Relaxed structures from a DFT study of As on B's site next to interstitial H in BAs (F-43m)

They can include metastable forms, forms that only their symmetry keeps from distorting, and reference structures, such as a clean host or a free molecule. Many lattices were held, and may come from another functional. Learned potentials proposed many of the starting structures, and made any amorphous part.

A supercell with the defect (109 As, 107 B and 1 H atoms, charge -1), relaxed in r2SCAN:
217
Lattice="0 14.3535 0 -14.3535 0 0 0 0 14.3535" pbc="T T T"
B -4.788 0.003 -0.001
B -11.94 2.414 0.015
B -7.178 2.393 0
B -2.455 2.47 0.011
B -9.557 4.797 0.003
B -4.816 4.818 0
B -0.002 4.786 0.001
B -11.96 7.175 0
B -7.18 7.173 0.001
B -2.393 7.178 0
B -9.536 9.537 0
B -14.351 9.565 -0.001
B -11.883 11.899 0.011
B -2.441 11.912 0.013
B -7.176 11.96 0
B -9.567 14.351 0.001
As -8.372 1.195 1.197
As -3.593 1.203 1.2
As -10.751 3.603 1.194
As -5.987 3.593 1.197
As -1.197 3.593 1.206
As -13.158 5.981 1.197
As -8.369 5.985 1.198
As -3.593 5.986 1.198
As -10.76 8.366 1.197
As -5.992 8.361 1.196
As -1.195 8.37 1.197
As -3.625 10.728 1.202
As -13.151 10.761 1.2
As -8.367 10.76 1.198
As -10.76 13.157 1.206
As -5.983 13.158 1.197
As -13.053 1.3 1.324
As -1.386 12.967 1.427
B -11.932 0.012 2.425
B -7.178 0.001 2.393
B -14.341 2.422 2.425
B -9.567 2.392 2.393
B -4.789 2.394 2.392
B -11.961 4.786 2.393
B -7.179 4.785 2.394
B -2.392 4.792 2.394
B -9.568 7.175 2.394
B -4.786 7.176 2.394
B 0.001 7.176 2.393
B -11.959 9.564 2.392
B -7.177 9.567 2.394
B -2.395 9.56 2.397
B -9.562 11.962 2.394
B -4.793 11.958 2.397
B -2.436 0.013 2.452
B -14.34 11.918 2.452
As -10.744 1.192 3.609
As -5.986 1.197 3.592
As -1.194 1.205 3.596
As -13.162 3.609 3.609
As -8.375 3.588 3.589
As -3.588 3.589 3.588
As -10.765 5.979 3.589
As -5.982 5.98 3.589
As -1.197 5.984 3.593
As -13.156 8.367 3.592
As -8.374 8.372 3.589
As -3.591 8.369 3.593
As -1.194 10.731 3.621
As -10.764 10.766 3.588
As -5.984 10.762 3.593
As -13.149 13.159 3.596
As -8.369 13.157 3.593
As -3.623 13.159 3.621
B -9.551 0.003 4.8
B -4.807 0.005 4.805
B 0.001 0.001 4.787
B -11.96 2.393 4.786
B -7.179 2.394 4.785
B -2.391 2.395 4.789
B -14.35 4.802 4.801
B -9.57 4.784 4.784
B -4.785 4.786 4.784
B -11.959 7.174 4.785
B -7.177 7.176 4.784
B -2.393 7.176 4.786
B -14.349 9.547 4.805
B -9.567 9.568 4.784
B -4.784 9.57 4.785
B -11.959 11.962 4.789
B -7.177 11.961 4.786
B -2.394 11.959 4.791
As -13.157 1.196 5.982
As -8.368 1.195 5.987
As -3.592 1.198 5.984
As -10.765 3.588 5.981
As -5.983 3.589 5.979
As -1.196 3.593 5.984
As -13.158 5.985 5.987
As -8.373 5.98 5.98
As -3.59 5.981 5.98
As -10.764 8.371 5.979
As -5.981 8.372 5.981
As -1.197 8.364 5.989
As -13.156 10.762 5.984
As -8.372 10.763 5.98
As -3.591 10.763 5.983
As -10.761 13.157 5.984
As -5.989 13.156 5.989
As -1.196 13.158 5.984
B -11.96 0 7.176
B -7.179 0.001 7.171
B -2.393 0.001 7.177
B -9.569 2.394 7.176
B -4.789 2.395 7.175
B 0 2.393 7.176
B -11.96 4.784 7.176
B -7.178 4.785 7.176
B -2.394 4.789 7.174
B -14.352 7.175 7.171
B -9.568 7.176 7.176
B -4.784 7.178 7.177
B -11.959 9.565 7.175
B -7.176 9.569 7.177
B -2.392 9.568 7.177
B -9.565 11.96 7.174
B -4.785 11.961 7.177
B 0.001 11.96 7.177
As -10.763 1.195 8.37
As -5.995 1.195 8.359
As -1.198 1.196 8.37
As -13.158 3.59 8.37
As -8.375 3.589 8.372
As -3.593 3.594 8.367
As -10.765 5.978 8.372
As -5.982 5.982 8.372
As -1.198 5.993 8.359
As -13.158 8.358 8.359
As -8.372 8.371 8.372
As -3.589 8.375 8.373
As -10.76 10.76 8.367
As -5.979 10.764 8.373
As -1.196 10.761 8.368
As -13.157 13.156 8.37
As -8.361 13.156 8.359
As -3.592 13.157 8.368
B -9.543 0 9.542
B -4.813 0.003 9.538
B 0 4.811 9.542
B -14.351 9.54 9.538
B -11.963 2.39 9.57
B -7.179 2.394 9.566
B -2.398 2.399 9.555
B -9.57 4.783 9.569
B -4.787 4.787 9.567
B -11.959 7.174 9.566
B -7.176 7.177 9.568
B -2.393 7.179 9.565
B -9.567 9.567 9.567
B -4.782 9.571 9.569
B -11.955 11.955 9.555
B -7.175 11.96 9.565
B -2.39 11.964 9.561
B -0.001 14.352 9.565
As -3.634 1.202 10.72
As -1.199 3.628 10.724
As -13.151 10.719 10.72
As -10.725 13.155 10.724
As -13.159 1.195 10.77
As -8.37 1.196 10.763
As -10.767 3.586 10.768
As -5.988 3.594 10.762
As -13.158 5.983 10.763
As -8.374 5.98 10.764
As -3.593 5.986 10.762
As -10.76 8.365 10.762
As -5.98 8.373 10.764
As -1.196 8.369 10.761
As -8.367 10.76 10.762
As -3.585 10.768 10.767
As -5.985 13.158 10.761
As -1.197 13.156 10.762
B -11.892 0 11.908
B -2.452 0.018 11.904
B 0 2.461 11.908
B -14.335 11.901 11.904
B -7.176 0 11.96
B -9.568 2.391 11.964
B -4.797 2.4 11.955
B -11.962 4.785 11.964
B -7.18 4.788 11.96
B -2.397 4.797 11.957
B -9.565 7.173 11.96
B -4.788 7.179 11.96
B 0.001 7.177 11.96
B -11.953 9.556 11.955
B -7.175 9.565 11.96
B -2.388 9.564 11.963
B -9.557 11.956 11.957
B -4.789 11.965 11.963
As -1.449 1.475 12.933
As -12.878 12.904 12.932
As -10.766 1.197 13.161
As -5.984 1.198 13.157
As -13.156 3.587 13.161
As -8.372 3.591 13.158
As -3.634 3.634 13.159
As -10.762 5.981 13.158
As -5.996 5.993 13.159
As -1.198 5.984 13.158
As -13.155 8.369 13.157
As -8.36 8.358 13.159
As -3.592 8.37 13.157
As -10.719 10.719 13.159
As -5.984 10.762 13.157
As -1.195 10.76 13.157
As -8.37 13.155 13.158
As -3.593 13.159 13.157
H -1.082 13.271 13.221
As -0.17 14.183 14.126
B -4.807 9.547 14.352
